Simulation summary

Formula, Symmetry, Case, Method, Remark, Result
a single Sb adatom on W(110), -, -, r2SCAN+rVV10, -, d_min(adatom–W) at the lowest-energy adsorption site 2.71 Å; height above the topmost atom of the clean surface at the most stable adsorption site 2.15 Å; Bader partial charge at the energetically preferred site -0.35 e; Hirshfeld spin moment (absolute value) of the adsorbed atom at its global-minimum adsorption site 0.00 μB
titanium dioxide, #136, "rutile-type, [010] shear of (001) planes, otherwise stress-free", DFT (r2SCAN), on a k-mesh that may miss the band edges; past the first instability in r2SCAN, theoretical bandgap under a shear strain of 24.5% 1.67 eV; theoretical bandgap under a shear strain of 28% 1.41 eV; theoretical bandgap under a shear strain of 31.5% 1.12 eV; theoretical bandgap under a shear strain of 33.2% 0.95 eV
"HF-treated Si(111) (starting termination of one H per top Si, uptake of 5.2 HF per nm²)", -, "recoil ejection of SiF3 from the surface, kick along the outward normal to the group SiF3 as a whole, which has 1 Si-Si bond to the surface and whose Si lies 1.13 Å below the highest atom, 1.15 nm² cell at 0 K, one trajectory after a recoil of 6.271 eV, the departing fragment being the kicked atoms with any ligands that hung on them, less any that have broken away", r2SCAN molecular dynamics, -, "F_restore on the departing fragment, t = 146.8 fs 0.06 eV/Å; F_restore on the departing fragment, t = 191.8 fs 1.42 eV/Å"
θ-Al2O3, C2/m, "N migration by the interstitial mechanism, path: the lowest for long-range travel along one line, charge -3", DFT (r2SCAN), a rival form or path lies close; it may have changed its form; not checked against measurements, migration energy at -2% biaxial strain in the (001) plane 1.409 eV